Calculated properties

| compound | symmetry | system | functional | remark | result |
|---|---|---|---|---|---|
| sodium copper manganese selenide (NaCuMnSe₂) | Cm | - | hybrid DFT (HSE06) | - | computed max. energy gap near E_F 1.827 eV; computed HOMO-LUMO energy gap ΔE_HL 1.827 eV; highest spin magnetic moment among all atomic sites 4.319 μB |
| FeNiGa6 | Pmn21 | - | DFT (r2SCAN) | - | computed band gap 0.00 eV |
| AlSiS3 | P-31m | - | HSE06+D3 | - | VRH shear modulus G 19.56 GPa; E_VRH 49.41 GPa; C11 168.8 GPa; C12 40.34 GPa; C13 3.36 GPa; C33 21.95 GPa |
| HfSn4SSe9 | - | sheet | r2SCAN+rVV10 | doubtful | electron affinity (EA) 5.55 eV |
| SnNbS₂Se₂ | C2/m | ultrathin sheet, 1L nanosheet | HSE06+D3(BJ) | - | average DOS within approximately ±0.2 eV of the Fermi level 0.249 states/eV per atom |
| TiZrSi₂Se₂ | P4mm | neutral Ti vacancy, simulation box of 48 atoms | TM | - | computed HOMO-LUMO energy gap ΔE_HL 0.000 eV |
| potassium silver fluoride (KAgF₆) | R3̄m | - | DFT (r2SCAN) | - | V/N 14.6 Å³/atom |
| InBi₂S₄I | C2/m | - | hybrid DFT (HSE06) | - | min. internuclear distance 2.542 Å |